Calculated properties

Compound	Symmetry	Case	Theory	EA [eV]	measured
WMoTe2S2	-	2D form	DFT-HSE06	3.5	-
Zn3S2Se	P3m1	(11-20) surface plane, film thickness 3.9 Å	DFT-PBEsol	3.3	-
ThCr2Si2-type BaZn2P2	-	(101) surface plane, film thickness 3.8 Å	DFT-PBEsol	3.4	-
wurtzite InP	P63mc	(10-10) surface plane, film thickness 3.6 Å	DFT (LDA)	3.5	InP (F-43m): electron affinity = 4.35 eV
In2PSb	-	thin film exposing the (11-20) face, around 9 Å thick, {110} surface in the parent cubic setting, substitutional Bi on the outermost Sb sites	DFT-PBE	3.8	-
InGaMgO4	R3m	(11-20) surface, 5.0 Å film	DFT-r2SCAN	3.9	-
Mg2ZnO3	Immm	(001) surface plane, film thickness 13.6 Å	DFT-PBE	3.0	-
Hg2STe	P3m1	(11-20) surface plane, film thickness 4.4 Å	DFT-PBE	3.5	-